HCO coadsorbed with EtCp on Ru(0001) (EtCp preadsorbed at 1.9 nm⁻²), 1.59 nm² surface supercell | RPBE//rev-vdW-DF2 (remark: the same calculation in rev-vdW-DF2 missed its lab check on clean surfaces; an adsorbed state may be short-lived; the clean surface's cell may differ in width) | change in adsorption energy from the clean surface (positive if weaker) 0.47 eV